Simulation summary

Compound, Symmetry, System, Theory, Lowest optical phonon frequency at Γ (imaginary shown as negative) [cm^-1]
AgAu₂, #71, ε_biax = -1.5% in the (001) plane, DFT (LDA), 73.96
BN, #42, "uniaxial [100] strain of +2.4%, laterally clamped", GFN1-xTB (tight binding), 646.6
WPb₂, #180, lattice parameters set to WSn₂ values, DFT-PBE, 49.10
ordered AlP₀.₂₅As₀.₅Sb₀.₂₅, #25, -, DFT-PBE, 69.35
SnSb₂Te₄, -, two-dimensional structure, DFT-PBEsol, 32.76
MgAl₂H₈, -, two-dimensional structure, DFT-r2SCAN, -242.1
rhombohedral As, -, -2.4% [1-100] uniaxial strain, PBE+D3(BJ), 158.3
Zr₂Ta, #156, -, EAM (force field), 50.62
fluorite-type CoSi₂, #225, ε_biax = -1.5% in the (001) plane, GFN1-xTB (tight binding), 286.7
Na₃CaLaSe₄, #215, -, SevenNet-l3i5 (machine-learned potential), 52.41
ordered CuIn₀.₅Ga₀.₅O₂, #164, -, DFT (LDA), 45.54
Ba₃PbS₄, #221, -, optB88-vdW, -93.93